1. Ge5Si6Sn3 (space group #8): SG4 (remark: doubtful: it includes the strain energy of another functional's geometry) formation energy per atom 0.08 eV/atom
2. CuTe2Y (space group #12): LDA (remark: doubtful: it includes the strain energy of another functional's geometry) formation energy per atom -0.88 eV/atom